First-principles data

FeV3N4 in P-6m2; r2SCAN; density: 6.49 g/cm³; energy above competing phases: 43 meV/atom; cohesive energy: 5.74 eV/atom; states at Fermi level: 0.16 per eV per atom
SiBCP in R3m; r2SCAN+rVV10; energy of formation: -0.3 eV per atom
Mg₂ZnTe₃ in No. 36, substitutional Cr impurity at the Mg site; the study of a defect (r2SCAN, against HSE06's band edges); defect's formation energy in mid-gap, under the growth that favours it: 0.87 eV
Cs₂PdI₄ in No. 123, (201) surface; r2SCAN+rVV10; surface energy: 0.2 J/m²
Ta₄Co₈Ga₃Al in No. 221; r2SCAN; density: 11.49 g/cm³; energy above competing phases: 0 meV/atom; cohesive energy: 5.51 eV/atom; states at Fermi level: 0.18 per eV per atom
Cu2CoSiS4 in I-42m, (001) surface, slab: large; the study of adsorption in HSE06 (starting from r2SCAN+rVV10's structures); adsorption energy of CO by HSE06: -0.60 eV
Hf₃Pt₂B₄ in No. 71; r2SCAN; density: 14.50 g/cm³; cohesive energy: 7.15 eV/atom; states at Fermi level: 0.247 per eV per atom
ScSn3 in Cmcm; r2SCAN; energy of formation: -0.3 eV per atom
LiCr₄N₅ in No. 87; r2SCAN; shear modulus: 167 GPa; Young's modulus: 406 GPa
La2O2Te in P-3m1; HSE06; energy of formation: -3.1 eV per atom
URu2Si2 in I4/mmm, (001) surface; RPBE; adsorption energy of H by RPBE: -0.21 eV
KBaScMoO6 in F-43m; TASK; computed excess of the least direct gap over the band gap in TASK: 0.04 eV
BiInS in No. 12; the study of doping limits (r2SCAN+rVV10, against HSE06's band edges); n-type doping limit below the conduction-band bottom: -0.34 eV; p-type doping limit above the valence-band top: -0.17 eV
La2Sn2O7 in Fd-3m; the study of doping limits (r2SCAN, against HSE06's band edges); p-type doping limit above the valence-band top: 0.99 eV
Sc₆Hf₂Zr in No. 38, (122) surface; PBEsol; surface energy: 1.5 J/m²
GaTi₄Se₄S₄ in No. 216; r2SCAN; density: 4.21 g/cm³; energy above competing phases: 11 meV/atom; cohesive energy: 4.70 eV/atom
Na₃AgMg₄(PO₄)₄·4H₂O in No. 1; HSE06; computed band gap: 5.1 eV
CoSiO₃ (cobalt metasilicate) in No. 148; r2SCAN+U; shear modulus: 98 GPa; Young's modulus: 255 GPa
Li₁₅CuNi₄(PO₄)₈ in No. 1; r2SCAN+U; bulk modulus: 62 GPa
Gd₈Lu₄Al₁₇Si₃O₄₅N₃ in No. 1; r2SCAN+U ΔSCF, scaled to measurement; estimated energy of Ce³⁺'s lowest 4f-5d absorption: 2.06 eV
YSc₂O₄ in No. 63, (001) surface; r2SCAN; work function: 3.6 eV
Nb₅Rh₆Sb₆ in No. 8; r2SCAN; shear modulus: 59 GPa; Young's modulus: 156 GPa
Cu₂BeSiTe₄ in No. 31, (110) surface; r2SCAN+rVV10; surface energy: 0.4 J/m²
Zr₂Ru₅Ga₂ in No. 63, (001) surface; r2SCAN; surface energy: 2.0 J/m²